Calculated properties

[r2SCAN] tetragonal Ti8SrBa7O24 in I4mm, No. 107, (001) face: specific surface energy = 1.14 J/m2
[r2SCAN] Heusler AlTiCo2 in Fm-3m, No. 225, (110) face: specific surface energy = 2.54 J/m2
[r2SCAN] Fe8Co2Ga in C2/m, (112) surface: specific surface energy = 2.37 J/m2
[r2SCAN] rhombohedral Ni2Fe3 in R-3m, No. 166, (01-12) face: specific surface energy = 2.37 J/m2